Computed values

isolated slab with 6 metal-atom layers built from bulk P42/nmc HfO2 in the (101) orientation, indexed on a 3.6 × 3.6 × 5.2 Å cell, bare, doped with 1 Si for Hf per 45 Å² cell, dopants in the second cation layer
functional: LDA on r2SCAN+rVV10 geometries
remark: not checked against measurements
solution energy (taking up α-cristobalite and giving off monoclinic HfO2): 0.591 eV per Si
change on doping in the vacuum-level step (face near the dopants minus far face): 0.16 eV